DFT results

MnCoNi14 [Amm2, No. 38]
functional: hybrid DFT (HSE06)
magnetization M: 1.07 μ_B/atom

Cs2FeF5 [P4/mmm, No. 123]
functional: MS1
magnetization M: 0.00 μ_B/atom